Calculated properties

Q: What does ωB97X-D3(BJ) give for gaseous Mo(SiMe3)F5 (name: pentafluoro(trimethylsilyl)molybdenum) (remark: the neutral has a lower form)?
A: The Hirshfeld charge on the Mo atom is 0.92 e, the Hirshfeld charge on the trimethylsilyl ligand is 0.21 e, the least positive Hirshfeld charge on one F atom is -0.24 e and the most positive Hirshfeld charge on one F atom is -0.20 e.

Task: estimate the ωB97X-D3(BJ) result for gaseous MoPhCl5 (name: pentachloro(phenyl)molybdenum).
Answer: Hirshfeld charge on the Mo atom 0.70 e, Hirshfeld charge on the phenyl ligand -0.03 e, least positive Hirshfeld charge on one Cl atom -0.16 e and most positive Hirshfeld charge on one Cl atom -0.10 e

Q: What does ωB97X-D3(BJ) give for gaseous Mo(OEt)⁺ (quintet, cation of: ethoxomolybdenum)?
A: The Hirshfeld charge on the Mo atom is 0.92 e, the Hirshfeld charge on the ethoxo ligand is 0.08 e, the Hirshfeld spin population on the Mo atom is 3.91 and the Hirshfeld spin population on the ethoxo ligand is 0.09.

Task: estimate the ωB97X-D3(BJ) result for gaseous MoCp2Br2 (name: dibromobis(cyclopentadienyl)molybdenum).
Answer: Hirshfeld charge on the Mo atom 0.46 e, least positive Hirshfeld charge on one cyclopentadienyl ligand 0.07 e, most positive Hirshfeld charge on one cyclopentadienyl ligand 0.10 e and Hirshfeld charge on each Br atom -0.31 e

Task: estimate the ωB97X-D3(BJ) result for gaseous MoCpMe(CO)3⁻ (doublet, rearranged, anion of: tricarbonyl(cyclopentadienyl)(methyl)molybdenum).
Answer: Hirshfeld charge on the Mo atom 0.34 e and Hirshfeld spin population on the Mo atom 0.59

Q: What does ωB97X-D3(BJ) give for gaseous Mo(CO)(NH3)⁺ (sextet, cation of: ammine(carbonyl)molybdenum)?
A: The Hirshfeld charge on the Mo atom is 0.53 e, the Hirshfeld charge on the carbonyl ligand is 0.14 e, the Hirshfeld charge on the ammine ligand is 0.33 e, the Hirshfeld spin population on the Mo atom is 4.62, the Hirshfeld spin population on the carbonyl ligand is 0.29 and the Hirshfeld spin population on the ammine ligand is 0.09.

Q: What does ωB97X-D3(BJ) give for gaseous MoH2Cl4⁻ (doublet, rearranged, anion of: tetrachlorodihydridomolybdenum)?
A: The Hirshfeld charge on the Mo atom is 0.39 e, the Hirshfeld charge on each H atom is 0.00 e, the least positive Hirshfeld charge on one Cl atom is -0.41 e, the most positive Hirshfeld charge on one Cl atom is -0.32 e, the Hirshfeld spin population on the Mo atom is 0.82 and the Hirshfeld spin population on each H atom is 0.01.

Task: estimate the ωB97X-D3(BJ) result for gaseous Mo(MeCp)(NO)⁺ (doublet, cation of: (methylcyclopentadienyl)(nitrosyl)molybdenum).
Answer: Hirshfeld charge on the Mo atom 0.74 e, Hirshfeld charge on the methylcyclopentadienyl ligand 0.35 e, Hirshfeld charge on the nitrosyl ligand -0.09 e, Hirshfeld spin population on the Mo atom 1.60, Hirshfeld spin population on the methylcyclopentadienyl ligand 0.12 and Hirshfeld spin population on the nitrosyl ligand -0.72

Task: estimate the ωB97X-D3(BJ) result for gaseous Mo(OH)2 (name: dihydroxomolybdenum).
Answer: Hirshfeld charge on the Mo atom 0.50 e, Hirshfeld charge on each hydroxo ligand -0.25 e, Hirshfeld spin population on the Mo atom 3.78 and Hirshfeld spin population on each hydroxo ligand 0.11

Task: estimate the ωB97X-D3(BJ) result for gaseous MoH2Cl3⁻ (triplet, anion of: trichlorodihydridomolybdenum).
Answer: Hirshfeld charge on the Mo atom 0.36 e, Hirshfeld charge on each H atom -0.12 e, least positive Hirshfeld charge on one Cl atom -0.41 e, most positive Hirshfeld charge on one Cl atom -0.34 e, Hirshfeld spin population on the Mo atom 1.70 and Hirshfeld spin population on each H atom 0.00

Q: What does ωB97X-D3(BJ) give for gaseous MoCpH (name: (cyclopentadienyl)hydridomolybdenum) (remark: a ground state's spin is unsure)?
A: The Hirshfeld charge on the Mo atom is 0.43 e, the Hirshfeld charge on the cyclopentadienyl ligand is -0.20 e, the Hirshfeld charge on the lone H on the central Mo is -0.23 e, the Hirshfeld spin population on the Mo atom is 1.77, the Hirshfeld spin population on the cyclopentadienyl ligand is 0.20 and the Hirshfeld spin population on the lone H on the central Mo is 0.02.

Q: What does ωB97X-D3(BJ) give for gaseous Mo(NtBu)2(OH)⁻ (singlet, anion of: bis(tert-butylimido)(hydroxo)molybdenum)?
A: The Hirshfeld charge on the Mo atom is 0.33 e, the Hirshfeld charge on each tert-butylimido ligand is -0.51 e and the Hirshfeld charge on the hydroxo ligand is -0.32 e.